Within r²SCAN, ZnAu₂Sr₂ (space group #71) is found to have a Sr 4d contribution to N(EF) in states per eV per Sr atom of 0.41, an Au 5d contribution to N(EF) in states per eV per Au atom of 0.039 and a Zn 3d contribution to N(EF) in states per eV per Zn atom of 0.004.
ZnCaRb₂As₂ (space group #72) was studied in r2SCAN+rVV10, where its 4p-projected electron count per Rb site in the occupied bands equals 6.0, its VBM-referenced center of mass of the occupied Rb 4p partial DOS equals -11.96 eV, its 3d-projected electron count per Zn site in the occupied bands equals 10, its VBM-referenced center of mass of the occupied Zn 3d partial DOS equals -6.43 eV, its 4s-projected electron count per As site in the occupied bands equals 1.8 and its VBM-referenced center of mass of the occupied As 4s partial DOS equals -9.55 eV.
Within r²SCAN, Sn₃PdRh₂Sc₃ (space group #189) is found to have a stiffness matrix element C11 of 209 GPa, a stiffness matrix element C12 of 102 GPa, a stiffness matrix element C13 of 98.3 GPa, a stiffness matrix element C33 of 130 GPa and a stiffness matrix element C44 of 67.1 GPa.
Within r²SCAN, YNiGe3 (space group Cmmm) is found to have a V/N of 17.9 A^3/atom.
Within r2SCAN+rVV10, Bi₃TeCl₇ (space group #156) is found to have an electric field gradient Vzz at Bi of -50.1 ×10²¹ V/m², an asymmetry parameter η of the Bi EFG tensor of 0.02, an absolute value of eQV_zz/h at the bismuth nucleus of 512 MHz, a maximum bismuth nuclear quadrupole resonance (NQR) frequency of 85.3 MHz, an electric field gradient Vzz at Te of 6.41 ×10²¹ V/m² and an asymmetry parameter η of the Te EFG tensor of 0.00.
Ca2Sc2Sb2P (space group I4/mmm) was studied in r2SCAN+rVV10, where its volume-normalised absorption cross-section of a small spherical particle in water over 400–700 nm equals 11 μm²/μm³ and its volume-normalised absorption cross-section of a small spherical particle in water over 700–1350 nm equals 5.0 μm²/μm³.
In₄Zr₃Sc (space group #123) was studied in r²SCAN, where its plasma energy ħω_p equals 4.46 eV, its root-mean-square Fermi velocity equals 5.50 ×10⁵ m/s, its ρ·λ equals 14.2 ×10⁻¹⁶ Ω m², its lowest free-carrier plasma energy equals 3.19 eV, its maximum plasma energy ħω_p equals 4.98 eV and its ρ0λ along the best axis equals 11.5 ×10⁻¹⁶ Ω m².
MoZr₂O₆ (space group #2) was studied in r2SCAN+U, where its local magnetic moment on Mo equals 1.15 μ_B.
CoNa₂Cl₂F₂ (space group #12) was studied in r2SCAN+U, where its ΔE_hull equals 21 meV atom⁻¹ and its density ρ equals 2.95 g/cm3.
Ti₅GaS₈ (space group #8) was studied in r²SCAN, where its electronic DOS at the Fermi energy equals 0.40 per eV per atom.
Within r²SCAN, AuCu₄Sc (space group #216) is found to have a ⟨q_Bader⟩(Sc) of 1.64 e, a ⟨q_Bader⟩(Cu) of -0.19 e and a ⟨q_Bader⟩(Au) of -0.88 e.
Within HSE, Ni₂CuS₃ (space group #43) is found to have a calculated E_gap of 0.00 eV.
Within r²SCAN, ordered Ta₀.₅Nb₀.₅Pd₂ (space group #47) is found to have an ε1 at 633 nm of 5.9 and an Im(ε) at 633 nm of 21.
La2NiSi3 (space group P6/mmm) was studied in r²SCAN, where its shear elastic modulus equals 68.9 GPa, its E-modulus equals 167 GPa, its negative ratio of transverse to axial strain equals 0.21, its density ρ equals 5.53 g/cm3, its modulus of hydrostatic compression equals 94.8 GPa and its universal anisotropy index A^U equals 0.10.
W2MoSe4S2 (space group P3m1) was studied in r2SCAN+rVV10, where its 5d-projected electron count per W site in the occupied bands equals 4.9, its VBM-referenced center of mass of the occupied W 5d partial DOS equals -3.49 eV, its 4d-projected electron count per Mo site in the occupied bands equals 5.2, its VBM-referenced center of mass of the occupied Mo 4d partial DOS equals -2.93 eV, its 4p-projected electron count per Se site in the occupied bands equals 4.2 and its VBM-referenced center of mass of the occupied Se 4p partial DOS equals -3.50 eV.
MnFeGa2 (space group Pmmm) was studied in r²SCAN, where its B0 equals 121 GPa.
Within r2SCAN+rVV10 shifted to the HSE06 gap, BaLaBr5 (space group C2/c) is found to have a direct absorption edge (α = 1 μm⁻¹) of 4.64 eV, a calculated absorption onset relative to the band gap of 0.20 eV, a direct absorption edge (α = 10 μm⁻¹) of 4.98 eV, a direct-transition absorption coefficient α(589 nm) of 0.00 per μm and a theoretical maximum power conversion efficiency of a 0.5 μm thick solar cell from direct absorption of 0.0 %.
rubidium triborate (RbB₃O₅) (space group #19) was studied in r2SCAN with spin–orbit coupling, where its Eg (r2SCAN+SOC) equals 6.23 eV.
BiY₂S (space group #166) was studied in r2SCAN+rVV10 (remark: metallic, and in good metals electrons carry most of the heat), where its ratio of bulk to shear moduli (K/G) equals 1.63, its longitudinal sound velocity vL equals 4.53 km s⁻¹, its transverse wave speed cT equals 2.63 km s⁻¹, its average speed of sound equals 2.92 km s⁻¹, its θ_Debye equals 295 K and its theoretical minimum κL equals 0.63 W/m-K.
Within r²SCAN, Au₄Ag₄Cu (space group #139) is found to have a plasma energy ħω_p of 7.57 eV, a root-mean-square Fermi velocity of 11.9 ×10⁵ m/s, a ρ·λ of 10.6 ×10⁻¹⁶ Ω m², a lowest free-carrier plasma energy of 7.35 eV, a maximum plasma energy ħω_p of 7.68 eV and a ρ0λ along the best axis of 10.4 ×10⁻¹⁶ Ω m².
Within r²SCAN, Bi₄Pt₄Ti₃ (space group #121) is found to have a formation enthalpy of -0.60 eV atom⁻¹.
Within r²SCAN, PtNa₂O₃ (space group #70) is found to have a stiffness matrix element C44 of 49.4 GPa, a stiffness matrix element C55 of 90.1 GPa and a stiffness matrix element C66 of 58.1 GPa.
Within r²SCAN, AuNbHf (space group #129) is found to have a λ_dip (reflectance) of 600 nm and a reflectance at the local minimum of the reflection spectrum of 48 %.
Within r2SCAN with spin–orbit coupling, MgBaH₄ (space group #63) is found to have a spin splitting of the valence band of 0.00 meV, a valence-band spin-splitting strength αv of 0.00 eV Å, a conduction-band spin splitting of 0.00 meV and a conduction band spin splitting parameter αc of 0.00 eV Å.